formula & symmetry & method & formation energy [eV per atom] \\
\hline
NbVRu2 & P4/mmm & DFT-PBEsol & -0.24 \\
MgSc2Au2 & P4/mbm & r2SCAN+D3(BJ) & -0.76 \\
AgPd4Sn & F-43m & GAM & -0.17 \\
Ag4Au4Ga2Sb & C2/m & hybrid DFT (HSE06) & -0.06 \\